Relaxed structures from a DFT study of these cases:
- a 2-atom Zn cluster on Al(111)
- a single Zn adatom on Al(111)
- a 3-atom Zn cluster on Al(111)
- a 4-atom Zn cluster on Al(111)
- a 5-atom Zn cluster on Al(111)
- a 6-atom Zn cluster on Al(111)

They can include metastable forms and reference structures, such as a clean host or a free molecule. Learned potentials proposed many of the starting structures, and made any amorphous part.

A slab (Al64Zn6), relaxed in RPBE with the first 32 atoms held:
70
Lattice="11.4993 0 0 5.7497 9.9587 0 0 0 25.8846" pbc="T T F"
Al 1.437 0.83 2.038
Al 4.313 0.83 2.038
Al 7.187 0.83 2.038
Al 10.062 0.83 2.038
Al 2.875 3.319 2.038
Al 5.75 3.319 2.038
Al 8.624 3.319 2.038
Al 11.499 3.319 2.038
Al 4.313 5.809 2.038
Al 7.187 5.809 2.038
Al 10.062 5.809 2.038
Al 12.936 5.809 2.038
Al 5.75 8.298 2.038
Al 8.625 8.298 2.038
Al 11.499 8.298 2.038
Al 14.374 8.298 2.038
Al 2.875 1.66 4.385
Al 5.75 1.66 4.385
Al 8.625 1.66 4.385
Al 11.499 1.66 4.385
Al 4.313 4.15 4.385
Al 7.187 4.15 4.385
Al 10.062 4.15 4.385
Al 12.936 4.15 4.385
Al 5.75 6.639 4.385
Al 8.625 6.639 4.385
Al 11.499 6.639 4.385
Al 14.374 6.639 4.385
Al 7.187 9.129 4.385
Al 10.062 9.129 4.385
Al 12.936 9.129 4.385
Al 15.812 9.129 4.385
Al 2.888 0.031 6.699
Al 5.723 0.012 6.718
Al 8.615 0.006 6.664
Al 11.497 0.004 6.686
Al 1.437 2.486 6.684
Al 7.165 2.507 6.718
Al 10.073 2.504 6.705
Al 2.878 4.982 6.684
Al 5.73 4.954 6.699
Al 8.608 4.961 6.669
Al 11.52 4.968 6.723
Al 7.151 7.49 6.65
Al 10.07 7.492 6.668
Al 12.931 7.452 6.704
Al 15.807 7.469 6.686
Al 4.342 2.473 6.751
Al 9.998 5.846 8.93
Al 7.124 5.86 8.896
Al 8.55 8.327 8.893
Al 1.433 0.847 9.024
Al 7.173 0.838 9.025
Al 10.052 0.828 9.01
Al 2.915 3.296 9.044
Al 8.636 3.253 9.048
Al 4.295 5.805 9.025
Al 11.563 8.322 9.045
Al 14.371 8.308 9.01
Al 11.555 3.289 9.112
Al 12.99 5.776 9.112
Al 5.651 8.355 9.112
Al 4.308 0.825 9.276
Al 5.753 3.328 9.271
Zn 7.053 7.548 11.148
Zn 10.135 4.185 11.154
Zn 7.404 4.489 11.171
Zn 11.506 6.561 11.155
Zn 9.876 8.768 11.17
Zn 9.083 6.374 12.099

A slab (Al64Zn6), relaxed in PBEsol with the first 32 atoms held:
70
Lattice="11.3542 0 0 5.6771 9.833 0 0 0 25.558" pbc="T T F"
Al 1.419 0.819 2.012
Al 4.258 0.819 2.012
Al 7.096 0.819 2.012
Al 9.935 0.819 2.012
Al 2.838 3.277 2.012
Al 5.677 3.277 2.012
Al 8.516 3.277 2.012
Al 11.354 3.277 2.012
Al 4.258 5.735 2.012
Al 7.096 5.735 2.012
Al 9.935 5.735 2.012
Al 12.773 5.735 2.012
Al 5.677 8.194 2.012
Al 8.516 8.194 2.012
Al 11.354 8.194 2.012
Al 14.193 8.194 2.012
Al 2.838 1.639 4.33
Al 5.677 1.639 4.33
Al 8.516 1.639 4.33
Al 11.354 1.639 4.33
Al 4.258 4.097 4.33
Al 7.096 4.097 4.33
Al 9.935 4.097 4.33
Al 12.773 4.097 4.33
Al 5.677 6.556 4.33
Al 8.516 6.556 4.33
Al 11.354 6.556 4.33
Al 14.193 6.556 4.33
Al 7.096 9.014 4.33
Al 9.935 9.014 4.33
Al 12.773 9.014 4.33
Al 15.613 9.014 4.33
Al 7.057 7.397 6.548
Al 2.852 0.042 6.609
Al 8.506 0.005 6.596
Al 11.35 0.001 6.617
Al 1.421 2.454 6.608
Al 9.947 2.468 6.633
Al 2.843 4.916 6.608
Al 5.646 4.883 6.61
Al 8.503 4.889 6.585
Al 9.952 7.399 6.585
Al 12.771 7.358 6.633
Al 15.608 7.377 6.617
Al 5.654 0.008 6.655
Al 4.291 2.438 6.686
Al 7.076 2.474 6.655
Al 11.374 4.905 6.652
Al 7.008 5.785 8.737
Al 8.427 8.245 8.737
Al 9.839 5.79 8.817
Al 1.418 0.841 8.925
Al 7.091 0.821 8.939
Al 9.938 0.809 8.926
Al 4.239 5.725 8.925
Al 14.204 8.196 8.926
Al 2.893 3.245 8.953
Al 8.537 3.197 8.965
Al 11.419 3.247 8.999
Al 12.833 5.694 8.999
Al 5.6 8.238 9.041
Al 11.435 8.213 8.966
Al 4.26 0.791 9.187
Al 5.702 3.287 9.189
Zn 7.16 7.337 10.895
Zn 10.017 4.167 10.951
Zn 7.419 4.557 10.951
Zn 11.334 6.44 10.951
Zn 9.698 8.496 10.951
Zn 9.069 6.232 11.99
